Computed values

CH2CN adsorbed on Ni/Si-terminated NiSi(111) was studied in RPBE//rev-vdW-DF2 (remark: the same calculation in rev-vdW-DF2 missed its lab check), where its formation energy (against CH4(g), NH3(g) and H2(g)) equals 3.11 eV.

Cu2Al3 (P-3m1) was studied in PBEsol + Boltzmann transport (remark: the same calculation in r2SCAN missed its lab check), where its phonon-limited resistivity at 673 K (along a) equals 16.7 μΩ cm, its phonon-limited resistivity at 673 K (along c) equals 20.7 μΩ cm and its phonon-limited resistivity at 673 K (averaged over directions) equals 17.8 μΩ cm.

rhombohedral aluminum carbide (R-3m) was studied in rev-vdW-DF2 (remark: not checked against measurements), where its harmonic free energy of formation at 200 °C equals -0.166 eV/atom, its harmonic free energy of formation at 300 °C equals -0.161 eV/atom and its harmonic free energy of formation at 400 °C equals -0.156 eV/atom.

Within harmonic transition-state theory on r²SCAN+rVV10//rev-vdW-DF2, the decomposition of chemisorbed or physisorbed NH₃ to surface-bound NH₂ and H on Al/Rh-terminated RhAl(110) (remark: the same calculation in rev-vdW-DF2 missed its lab check on barriers) is found to have a log10 of the forward rate constant in s⁻¹ (200 °C) of 1.2, a log10 of the forward rate constant in s⁻¹ (300 °C) of 3.2, a log10 of the forward rate constant in s⁻¹ (400 °C) of 4.6, a log10 of the backward rate constant in s⁻¹ (300 °C, per site at unit coverages) of 1.4 and a log10 of the reaction probability per collision from the gas (300 °C) of -4.0.

Within DFT (r2SCAN), the C-C pair (C_As–C_As) in CuAu-type GaInAs₂ (In and Ga in alternate (001) planes (the real alloy is mostly random), charge +2) (remark: such values missed their lab check; one k-point can split like atoms by about 0.3 eV) is found to have an initial-state As 3d binding-energy shift from the perfect crystal (one atom 3.5 Å from the defect's centre) of 0.55 eV, an initial-state As 3d binding-energy shift from the perfect crystal (one atom 3.8 Å from the defect's centre, the lower in value of 2 sorts there) of 0.26 eV, an initial-state As 3d binding-energy shift from the perfect crystal (one atom 3.8 Å from the defect's centre, the higher in value of 2 sorts there) of 0.59 eV, an initial-state As 3d binding-energy shift from the perfect crystal (one atom 4.2 Å from the defect's centre) of 0.30 eV, an initial-state As 3d binding-energy shift from the perfect crystal (mean over 2 atoms 4.8 Å from the defect's centre) of 0.30 eV and an initial-state As 3d binding-energy shift from the perfect crystal (one atom 5.0 Å from the defect's centre) of 0.55 eV.

C₂H₂* on Si-terminated TiSi₂(021) (C49 phase, cell with a < c < b) was studied in r²SCAN+rVV10//rev-vdW-DF2 (remark: the same calculation in rev-vdW-DF2 missed its lab check), where its adsorption energy (negative if bound) equals -2.62 eV and its formation energy (against CH4(g) and H2(g)) equals 2.29 eV.

Within r²SCAN+rVV10, polar orthorhombic (Pca21) ZrO2 with Ge on 6.25% of the cation sites ((001) film at +2% biaxial strain, one quasi-random Zr30Ge2O64 cell) is found to have a density of 5.823 g/cm³ and an effective polar phonon frequency of 272 cm-1.

A surface Ru atom (bonded to 9 Ru, and to Cl of the adsorbate; 1.2 Å below the adsorbate-free surface's top heavy atom) beside intact adsorbed SiCl4 on Ru(0001)-(2×2) with 0.25 ML of O in hcp sites (coverage 0.99 per nm²) was studied in RPBE ΔSCF on r²SCAN+rVV10 geometries (remark: its lab check passed, but had no case like this; at best metastable, as a reacted form is lower), where its core-level Ru 3d5/2 binding energy (from the Fermi level, calibrated to one measured line) equals 279.59 eV and its core-level Ru 3d5/2 binding-energy shift (relative to the substrate's own line) equals -0.40 eV.